DFT results

orthorhombic Ca2MgZn4Al3 in C222, orthorhombic, point defect Si_Al (5-fold site), on 1 of 9 sublattice sites; HSE06 (remark: doubtful: it includes the strain energy of another functional's geometry); energy of substitution: -0.33 eV
rhombohedral Sr2TlSbO6 in R-3, rhombohedral, point defect Pb_Tl, on 1 of 4 sublattice sites; r²SCAN; energy of substitution: -0.29 eV
tetragonal NbRh in P4/mmm, tetragonal, point defect Hf_Nb, on 1 of 16 sublattice sites; r²SCAN+SOC (remark: doubtful); energy of substitution: -0.71 eV
cubic antiperovskite Ca3GeO, point defect Se_O, on 1 of 8 sublattice sites; SevenNet-l3i5+D3(BJ) (machine-learned potential); energy of substitution: 5.11 eV
tetragonal Nb6MoCr in I4/mmm, tetragonal, point defect Cu_Cr, on 1 of 4 sublattice sites; r²SCAN; energy of substitution: -0.19 eV
monoclinic Al5As3Sb2 in Cm, monoclinic, point defect Te_As (site 1 of 2), on 1 of 15 sublattice sites; r²SCAN (remark: doubtful); energy of substitution: 1.22 eV
rhombohedral Hf3Zr4N7 in R3, rhombohedral, point defect Cl_N (site 2 of 3), on 1 of 14 sublattice sites; SCAN (remark: doubtful: it includes the strain energy of another functional's geometry); energy of substitution: 4.44 eV
rhombohedral Sb3Se4 in R-3m, rhombohedral, point defect Br_Se (3-fold site), on 1 of 16 sublattice sites; SevenNet-l3i5 (machine-learned potential) (remark: doubtful: it includes the strain energy of another functional's geometry); energy of substitution: 0.10 eV